Compound & Symmetry & System & Method & Remark & Result & experiment \\
\hline
GePb & F4̄3m, #216 & Al_Pb, x_Al = 12.5% & LDA & - & electronic density of states near the Fermi level (within about 0.4 eV) 0.183 states/eV per atom & - \\
(101̄1)-oriented Ge surface & P6₃/mmc, #194 & 9.3-Å-thick slab & PBEsol & - & work function Φ 4.4 eV & Ge (diamond, Fd-3m): work function 5 eV \\
wurtzite CdSe & P63mc & (10-10) surface, 18.6 Å film & PBEsol+D3(BJ) & - & E_vac − E_CBM 4.8 eV & CdSe (wurtzite, P63mc): electron affinity 4.95 eV (300 K) \\
AuPd & R3̄m, #166 & Ag_Au, biaxially strained by -0.5% in the (0001) plane ({111} in cubic notation), substituted fraction 1/16 & PW91 & doubtful & electronic density of states near the Fermi level (within about 0.4 eV) 0.604 states/eV per atom & - \\